According to PET-OMat-S (machine-learned potential), Mg4RhNi2Ag (R-3m, rhombohedral) has a second-order elastic constant C44 of 21.65 GPa, a highest phonon frequency at q = 0 for the cell used in the calculation of 295.8 cm-1, a ν (Hill average) of 0.386, a longitudinal wave speed cL in a polycrystal of 4.497 km s⁻¹, a polycrystalline transverse sound velocity of 1.938 km s⁻¹ and a θD^el of 262.1 K.